{"formula": "Rb₂AgBiF₆", "sg": "P2₁/c", "xc": "r2SCAN", "closest Bi–F contact distance [angstrom]": 2.26, "closest Ag–F contact distance [angstrom]": 2.42, "closest Rb–F contact distance [angstrom]": 2.82}
{"formula": "PtAl₄Ge", "sg": "P4/mmm", "xc": "r2SCAN", "closest Pt–Al contact distance [angstrom]": 2.53, "closest Al–Ge contact distance [angstrom]": 2.65}
{"formula": "CrCo₂InC", "sg": "P4/mmm", "xc": "r2SCAN", "closest Co–C contact distance [angstrom]": 1.95, "closest Cr–C contact distance [angstrom]": 1.95, "closest Cr–In contact distance [angstrom]": 2.75}
{"formula": "CsNiFe2Cl8", "sg": "C2/m", "xc": "r2SCAN+U+rVV10", "closest Fe–Cl contact distance [angstrom]": 2.22, "closest Ni–Cl contact distance [angstrom]": 2.38, "closest Cs–Cl contact distance [angstrom]": 3.46}
{"formula": "ScZrNiIr", "sg": "F-43m", "xc": "r2SCAN", "closest Sc–Ir contact distance [angstrom]": 2.79, "closest Sc–Ni contact distance [angstrom]": 2.79, "closest Zr–Ni contact distance [angstrom]": 2.79}
{"formula": "Pd6CuSb2", "sg": "C2/m", "xc": "r2SCAN", "closest Pd–Cu contact distance [angstrom]": 2.62, "closest Pd–Sb contact distance [angstrom]": 2.67}
{"formula": "YCo₂NiGa₄", "sg": "R-3m", "xc": "r2SCAN", "closest Co–Ga contact distance [angstrom]": 2.45, "closest Ni–Ga contact distance [angstrom]": 2.45, "closest Y–Ga contact distance [angstrom]": 2.96}
{"formula": "C₃H₈NNaO₆S", "sg": "P2₁/c", "xc": "r2SCAN+rVV10", "closest O–H contact distance [angstrom]": 0.97, "closest N–H contact distance [angstrom]": 1.03, "closest C–H contact distance [angstrom]": 1.09, "closest C–O contact distance [angstrom]": 1.26, "closest O–S contact distance [angstrom]": 1.46, "closest Na–O contact distance [angstrom]": 2.29}
{"formula": "Y₃AgN", "sg": "Imma", "xc": "r2SCAN", "closest Y–N contact distance [angstrom]": 2.42, "closest Y–Ag contact distance [angstrom]": 2.87}
{"formula": "NiV2Se4S2", "sg": "C2/m", "xc": "r2SCAN+rVV10", "closest Ni–S contact distance [angstrom]": 2.17, "closest Ni–Se contact distance [angstrom]": 2.31, "closest V–S contact distance [angstrom]": 2.35, "closest V–Se contact distance [angstrom]": 2.50}
{"formula": "VAu₈", "sg": "I4/mmm", "xc": "r2SCAN", "closest V–Au contact distance [angstrom]": 2.85, "minimum Au–Au interatomic distance [angstrom]": 2.87}
{"formula": "NaSrNpCl6", "sg": "P-31c", "xc": "r2SCAN+U", "closest Np–Cl contact distance [angstrom]": 2.76, "closest Sr–Cl contact distance [angstrom]": 2.89, "closest Na–Cl contact distance [angstrom]": 2.90}
{"formula": "Li₂PbGeSe₂S₂", "sg": "C2", "xc": "r2SCAN", "closest Ge–S contact distance [angstrom]": 2.22, "closest Ge–Se contact distance [angstrom]": 2.35, "closest Li–S contact distance [angstrom]": 2.45, "closest Pb–S contact distance [angstrom]": 2.92}
{"formula": "Pb₄Bi₂Te₂Se₅", "sg": "R-3m", "xc": "r2SCAN+rVV10", "closest Bi–Te contact distance [angstrom]": 3.04, "closest Pb–Se contact distance [angstrom]": 3.06}
{"formula": "Pd₈PTe₂", "sg": "C2/m", "xc": "r2SCAN", "closest Pd–P contact distance [angstrom]": 2.31, "closest Pd–Te contact distance [angstrom]": 2.69}
{"formula": "TaWN", "sg": "P4/nmm", "xc": "r2SCAN", "closest W–N contact distance [angstrom]": 2.19, "closest Ta–N contact distance [angstrom]": 2.21}